Computed values

1. the first transition state in the aqueous cleavage of the Si-O bond of Si-OH at a corner of the cage Si4O6, whose other corners bear H (a cluster model of SiO2) by HF, 3 further explicit waters, etchant at 1 mol/L, associative path; at this point: Si-F forms: ωB97M-V/SMD//B3LYP-D4 Si-O WBO (bond to leaving group) 0.82, q_IAO(central Si) 1.91 e, IAO atomic charge on the departing O atom -0.88 e, Wiberg bond order of the Si–F bond being formed 0.16